First-principles data

According to r2SCAN+rVV10, a Re(0001) coating on TaN(001) (rock salt type) has a θc of 80.5 degrees and an interfacial distance of 2.25 Å.
According to r2SCAN+rVV10, CuZn(110) on TaN(001) (rock salt structure) has a θc of 68.6 degrees and an interfacial distance of 2.08 Å.